Simulation summary

| crystal | system | theory | remark | increase in infrared intensity per cell (equivalent single line of the same height) [km/mol] |
|---|---|---|---|---|
| bare α-quartz SiO2(0001) with a siloxane-bridged termination | gain peak (mostly the antisymmetric C-H stretch of CH3 bonded to N; the lower in wavenumber of 2 such) in the infrared difference spectrum (after less before, reacting groups only, field normal to the surface, 20 cm-1 line width) of the step SiMe3(NMe2) → SiMe3* + NMe2*, supercell cross-section 1.4 nm² | r2SCAN+rVV10 | not checked against measurements; the product may have lower forms | 23 |